Simulation summary

[DFT-HSE06] tetragonal AgTi2 in I4/mmm, -0.75% uniaxial deformation along [001]: computed band gap = 0.00 eV
[CHGNet 0.3.0 (machine-learned potential)] Ge7C in P-43m, -0.8% biaxial strain in the (111) plane: volume = 20.2 Å³/atom